We ran r²SCAN on an O atom (bonded to 2 In, 1 Ga and 1 Zn; 3.64 Å from the defect) at interstitial H (charge +1; as a hydroxyl; nearest metals Ga at 2.4 Å, Ga at 2.5 Å, Ga at 2.8 Å, Ga at 2.8 Å and In at 3.2 Å) in amorphous InGaZnO_x (In/Ga/Zn molar ratio 2/3/1) (remark: not checked against measurements; a learned potential made the glass; without the cell's charged background, about 0.2 eV higher per unit of positive charge; with the core hole its sign may differ) and found that its initial-state O 1s binding-energy shift (relative to its element's mean in the defect-free film) is -0.03 eV and its initial-state O 1s binding-energy shift (relative to the same atom without the defect) is 0.02 eV.
We ran harmonic transition-state theory on rev-vdW-DF2 on the reaction Rh(acac)(CO)2* → Rh(acac)(CO)* + CO* on Rh(111) precovered with 5.1 O per nm² (1.57 nm² cell, acac: acetylacetonate) (remark: this method missed its lab check on clean surfaces' barriers; may be too fast, as any rise to the separated fragments isn't counted) and found that its log10 of the forward rate constant in s⁻¹ (200 °C) is 8.1, its log10 of the forward rate constant in s⁻¹ (300 °C) is 9.0, its log10 of the forward rate constant in s⁻¹ (400 °C) is 9.6 and its log10 of the reaction probability per collision from the gas (300 °C, if the layer doesn't block it) is 0.0.
When the SiF3CH3* ⟶ SiF2CH3* + F* dissociation on the mixed Ru/Si-terminated (110) facet of RuSi (CsCl type) is calculated with optB88-vdW//rev-vdW-DF2 (remark: the same calculation in rev-vdW-DF2 missed its lab check), the activation barrier from the adsorbed reactant is 1.14 eV and the energy of the transition state relative to the gas-phase reactant is 0.78 eV.
When a Zn atom (bonded to 5 O; 3.78 Å from the defect) at an O vacancy (charge 0; the missing O was bonded to 4 Zn; nearest metals Zn at 1.4 Å, Zn at 1.9 Å, Zn at 1.9 Å, Ga at 3.3 Å and Zn at 3.5 Å) in amorphous Ga-Zn-O with Ga:Zn = 1:5 is calculated with r²SCAN (remark: such values missed their lab check; a learned potential made the glass), the quadrupole coupling C_Q of ⁶⁷Zn is -16.8 MHz and the field-gradient asymmetry η is 0.81.
When the Mg_Si–Si_N complex in β-Si3N4 (q = +3, point group C1, approximately Cs) is calculated with RPBE at r²SCAN's lattice (remark: may depend on the cell's size and k-points), the mean distance from Si to 3 N neighbours (for the defect's Si) is 1.713 Å.
We ran LAK + Boltzmann transport with a constant mean free path on AgO in P42/mmc, no. 131 (at the r2SCAN equilibrium geometry) (remark: the same calculation in r2SCAN missed its lab check) and found that its ordinary weak-field Hall coefficient at 295 K (negative if electron-like) (field along a) is -2.15 ×10⁻¹⁰ m³/C, its ordinary weak-field Hall coefficient at 295 K (negative if electron-like) (field along c) is 1.43 ×10⁻¹⁰ m³/C and its ordinary weak-field Hall coefficient at 295 K (negative if electron-like) (averaged over directions) is -0.953 ×10⁻¹⁰ m³/C.
When the reaction BuCHCH2 → C6H11* + H* (by C-H scission, on the surface's metal atoms; BuCHCH2 = 1-hexene) on bare (100) face of TiN (slab cell with a surface area of 1.16 nm²) is calculated with rev-vdW-DF2//r²SCAN+rVV10 (remark: r2SCAN+rVV10 missed its lab check on barriers; crowded by its periodic images), the activation barrier (from the adsorbed state) is 1.39 eV.
We ran ωB97M-V//ωB97X-D3(BJ) on gaseous Mo(PMe3) (name: (trimethylphosphine)molybdenum) and found that its Mo 5s share of the extra electron's orbital in the relaxed anion is 79 %, its Mo 4d share of the extra electron's orbital in the relaxed anion is 8 %, its share of the extra electron's orbital in the relaxed anion that lies outside the free atoms' occupied shells is 10 % and its root-mean-square radius of the extra electron's orbital in the relaxed anion is 3.2 Å.
When a substitutional chlorine impurity on a host site 4.6 Å below the stepped (211) face of iridium is calculated with BEEF-vdW on rescaled rev-vdW-DF2 geometries (remark: the same calculation in rev-vdW-DF2 missed its lab check on pure metals), the substitution energy (Cl taken from gaseous HCl minus ½ H2, Ir returned to solid Ir) is 5.04 eV.
We ran optB86b-vdW on a bilayer of H-MoSTe (Te-Mo-S from the bottom) on WSe2 in AbA BcB stacking (site order bottom to top, uppercase = anion, coherently strained layers) (remark: not checked against measurements; sensitive to the choice of valence shells) and found that its interlayer spacing between the facing atomic planes is 3.420 Å.
When the reaction Ru(tmm)(CO)3 → C7H5O3Ru* + H* (by C-H scission; Ru(tmm)(CO)3 = tricarbonyl(trimethylenemethane)ruthenium) at a full inhibitor layer of (dimethylamino)trimethylsilane (bound by SiMe3(NMe2) → SiC5H14N* + ½ H2; 2.0 per nm²) on bare W(110) surface (slab cell with a surface area of 1.48 nm²) is calculated with r²SCAN+rVV10, the Bader charge of the reacting C atom at the transition state is -0.53 e and the Bader charge of the reacting H atom at the transition state is -0.13 e.
We ran ωB97M-V//ωB97X-D3(BJ) on gaseous ZrClBr2 (name: dibromochlorozirconium) and found that its Zr 4d share of the orbital emptied by vertical ionization is 72 %, its Zr 5s share of the orbital emptied by vertical ionization is 21 %, its share of the orbital emptied by vertical ionization that lies outside the free atoms' occupied shells is 6 % and its root-mean-square radius of the orbital emptied by vertical ionization is 1.5 Å.
We ran r²SCAN on wurtzite-structure AlN with 33.3% of its cation sites occupied by Yb (stress-free, Al32Yb16N48 SQS supercell, one configuration, monodomain) (remark: the same calculation in r2SCAN+rVV10 missed its lab check) and found that its piezoelectric constant d33 is 16.9 pm/V, its piezoelectric constant d31 is -6.9 pm/V, its piezoelectric constant d15 is -3.7 pm/V and its piezoelectric constant d33,f of a clamped film (along c) is 9.30 pm/V.
When the gas-phase fragmentation reaction [AlH(OH2)]⁺ → [H2O]⁺ + AlH is calculated with ωB97M-V//ωB97X-D3(BJ) (remark: not checked against measurements), the dissociation energy at 0 K is 5.96 eV.
We ran r²SCAN with a full core hole on an O atom (neighbours Zn at 1.93 Å (which has 4 O), In at 2.03 Å (6 O), In at 2.25 Å (6 O)) in amorphous In-Ga-Zn oxide (In:Ga:Zn = 5:1:6) (defect-free, quenched sample 4, 1 eV broadening, energy scale calibrated to ZnO's measured peak) (remark: not checked against measurements; a learned potential made the glass) and found that its peak cross-section of the O K-edge absorption (1st of 2 peaks) is 0.91 Mb and its peak cross-section of the O K-edge absorption (2nd of 2 peaks) is 0.77 Mb.
When the reaction [CH2O3S]H* + RuO4 → [CH2O3S]ORuO2(OH)* at a full inhibitor layer of methanesulfonic acid (bound by MeSO3H + OH* → CH3SO3* + H2O; 0.7 per nm²) on methylated a-SiO2 slab modeling SiOCH, bearing 2.8 Si-CH3 groups and 1.4 OH groups per nm² (slab cell with a surface area of 1.45 nm²) is calculated with rev-vdW-DF2//r²SCAN+rVV10 (remark: not checked against measurements; an unconfirmed saddle; one patch of a glass that a learned potential made; the slab may have a lower form), the transition-state energy (relative to the separated reactants) is 1.15 eV and the activation barrier (from the adsorbed state) is 1.56 eV.
When the aqueous cleavage of the Si-N bond of SiH2(NH2)-NHSiH3 (a cluster model of hydrogen-rich nitride or polysilazane) by HF2⁻ (3 further explicit waters, etchant at 1 mol/L, associative path) is calculated with DLPNO-CCSD(T)/CBS//B3LYP-D4 plus ωB97M-V/SMD solvation (remark: this method missed its lab check), the Gibbs energy of the third intermediate relative to the separated reactants (adduct, 25 °C) is -1.8 kJ/mol and the Gibbs energy of the product complex relative to the separated reactants (25 °C) is -41.3 kJ/mol.
We ran RPBE on r²SCAN geometries on Re vacancy diffusion in Re in P63/mmc, no. 194 (diffusion of a constituent element) and found that its activation energy of diffusion with equilibrium vacancies is 4.74 eV.
When the unimolecular decomposition of ReO2Cl2(g) to ReOCl2(g) and O(g) is calculated with B2GP-PLYP-D3(BJ)//ωB97X-D3(BJ) (remark: not checked against measurements), the bond dissociation energy at 0 K is 5.86 eV.
We ran r²SCAN+SOC + a Boltzmann size-effect model on CaCu5-type LaCu5 in P6/mmm, no. 191 (Fuchs–Sondheimer p = 0, no grain-boundary scattering, averaged over orientations) (remark: not checked against measurements; its bulk resistivity comes from a calculation that missed its lab check; the phonons aren't converged) and found that its square-wire resistivity at 295 K (5 nm wide) is 53.3 μΩ cm, its square-wire resistivity at 295 K (10 nm wide) is 40.6 μΩ cm, its square-wire resistivity at 295 K (20 nm wide) is 34.3 μΩ cm and its square-wire resistivity at 295 K (50 nm wide) is 30.7 μΩ cm.
When gaseous Ti(NH2)(NMe2)2⁻ (triplet, anion of: amidobis(dimethylamido)titanium) is calculated with ωB97X-D3(BJ) (remark: a ground state's spin is unsure; the ion is at best metastable), the zero-point energy is 5.004 eV.
When CH3N(CH3)CH2CHN(CH3)CH3(ads) → CH3N(CH3)CH2CN(CH3)CH3(ads) + H(ads) on the Co(0001) surface is calculated with RPBE//rev-vdW-DF2, the activation barrier from the adsorbed reactant is 0.57 eV.
When Ti substituting for Si at the coincidence interface of C54 TiSi2(001) with Ru(0001) (most stable site, one antisite atom per 0.79 nm², matched at 1:3 surface cells, rotated by 29.9°, Ru strained by 2% and 1.4%, with a the shortest axis and c the longest) is calculated with r²SCAN (remark: an idealized interface, with no sites tried inside the Ru), the shortest Ti-Ru distance from the antisite atom is 2.56 Å, the shortest Ti-Si distance from the antisite atom is 2.59 Å, the shortest Ti-Ti distance from the antisite atom is 2.67 Å, the Bader charge of the Ti antisite atom is 1.18 e and the Voronoi volume of the Ti antisite atom is 14.1 Å³.
When near-interface oxygen vacancy in a-Al2O3/a-InGaZn4O7 (distance to interface 1 = 3.7 Å, in a-InGaZn4O7, nearest neighbors 1 × In, 3 × Zn) is calculated with HISS (remark: one site in one model; a metastable level in HSE06; the same calculation in HSE06 missed its lab check), the transition level above valence band of amorphous InGaZn4O7 (+1/0) is 2.07 eV.
When (CH3)3CN surface species on an Al3Ta(110) slab with aluminum termination is calculated with r²SCAN+rVV10//rev-vdW-DF2 (remark: the same calculation in rev-vdW-DF2 missed its lab check), the formation energy (against CH4(g), NH3(g) and H2(g)) is 1.92 eV.
We ran ωB97M-V//ωB97X-D3(BJ) on the unimolecular decomposition of HfCl3(NSi2H6)(g) to HfCl2(NSi2H6)(g) and Cl(g) (remark: not checked against measurements) and found that its bond dissociation energy at 0 K is 5.30 eV.
We ran HSE06 (relaxed in HSE06) on an interstitial N2 molecule in amorphous In-Ga-Zn oxide (In:Ga:Zn = 4:1:1) (EF = E_CBM, with respect to N2(g), site bordering a void, geometry at charge 0: N2 molecule, one N with d(N–In) = 2.43 Å, the other without metal bonds) (remark: a learned potential made the glass; not checked against measurements; without dispersion; one site in one model) and found that its formation energy (charge 0) is 1.48 eV.
When an O atom (bonded to 1 In and 2 Ga; 2.97 Å from the defect) at an O vacancy (charge +2; the missing O was bonded to 2 In and 1 Ga; nearest metals In at 1.9 Å, In at 2.5 Å, Ga at 2.7 Å, Ga at 3.4 Å and In at 3.8 Å) in low-density amorphous InGaZnO4 (4.75 g/cm³) is calculated with HSE06 on r²SCAN geometries (remark: such values missed their lab check; a learned potential made the glass), the quadrupole coupling C_Q of ¹⁷O is 5.01 MHz.
We ran LAK + Landauer transport on the Σ59 (553)[1-10] symmetric tilt grain boundary in rock-salt HfN (remark: the same calculation in r2SCAN missed its lab check on pure metals' clean boundaries; a lower structure may exist; may depend on the cell's size) and found that its specific resistance is 3.82 fΩ m², its mean electron reflection probability is 81.7 % and its Landauer conductance per area is 0.2136 ×10¹⁵ S/m².
When aniline adsorbed on bare C54-TiSi2(001) (1.57 nm² cell) is calculated with transition-state theory on optB88-vdW//r²SCAN+rVV10 (remark: not checked against measurements; includes a rearrangement of the surface; the slab has a lower form), the Arrhenius activation energy of molecular desorption (250 °C) is 1.60 eV, the log10 of the rate constant of molecular desorption in s⁻¹ (150 °C) is -1.3, the log10 of the rate constant of molecular desorption in s⁻¹ (250 °C) is 2.4, the log10 of the rate constant of molecular desorption in s⁻¹ (350 °C) is 4.8 and the log10 of the rate constant of molecular desorption in s⁻¹ (450 °C) is 6.6.
We ran scalar-relativistic r²SCAN on an isolated pair of neutral V and La atoms (lowest electronic state found, spin-unrestricted) and found that its expectation value of S² (0.7 Å apart) is 0.00, its expectation value of S² (0.8 Å apart) is 0.59, its expectation value of S² (0.9 Å apart) is 0.00, its expectation value of S² (1 Å apart) is 0.00, its expectation value of S² (1.1 Å apart) is 0.00 and its expectation value of S² (1.2 Å apart) is 2.01.
When the reaction [C5H9O2]* + Hf(NMe2)4 → NMe2* + [C5H9O2]Hf(NMe2)3* (Hf(NMe2)4 = tetrakis(dimethylamido)hafnium) at a full inhibitor layer of pivalic acid (bound by tBuCOOH → C5H9O2* + ½ H2; 3.8 per nm²), less one molecule per cell, on bare Ru(0001) surface (supercell area 1.57 nm², p_gas = 10 Pa) is calculated with transition-state theory on optB88-vdW//r²SCAN+rVV10 (remark: not checked against measurements; a chelated product may be lower; a product has no bond to the surface, and might desorb; the product can fall back, so it assumes a further step that takes 1 s; with estimated vibrations), the log10 of the net rate per site in s⁻¹, ignoring competing reactions (150 °C) is -17.4, the log10 of the net rate per site in s⁻¹, ignoring competing reactions (250 °C) is -15.3 and the log10 of the net rate per site in s⁻¹, ignoring competing reactions (350 °C) is -14.0.